r2SCAN+rVV10 predicts that SiH2(NHtBu)2 adsorbed on hydroxylated hexagonal La2O3(0001), with 10.0 OH per nm² (molecular adsorption, coverage 0.83 nm⁻²) (remark: one of several forms of this termination; the surface is metastable, as it has a lower form; a bond of the surface opens) has a largest change in Si-N bond length on adsorption of 0.059 Å and a largest change in C-N bond length on adsorption of 0.013 Å.